Computed values

PBEsol+DMFT predicts that NiPtCuAl5 (P4mm) has a largest persistent d-electron local moment in the paramagnet of 0.030 μB, a largest unscreened (instantaneous) d-shell local moment of 0.903 μB and a quasiparticle mass enhancement factor m*/mb of 1.026.
DFT-PBEsol predicts that TlHgF3 (Pm-3m) (remark: doubtful) has a hole conductivity effective mass (directional harmonic mean) of 0.817 m_0.
DFT-PBEsol gives rubidium calcium magnesium antimonide (Rb2CaMgSb2) (P-4m2, no. 115) (remark: without LO-TO splitting) a highest Γ-point phonon frequency of 219 1/cm.
DFT-PBEsol predicts that strontium chromium sulfide (Sr3Cr2S8) (R-3m, no. 166) has a mean density of states in a window of roughly ±0.4 eV centred on EF of 0.337 states/eV per atom, a degree of spin polarisation around EF of 84.76 % and a largest single-site spin moment (m_max) of 1.019 μB.